Computed values

Within SevenNet-l3i5 (machine-learned potential), MnB4 (space group Immm) (+1.5% shear strain between [001] and [100]) is found to have a strain-induced change in total energy of 0.843 meV per atom and a shear stress component of 2.443 GPa.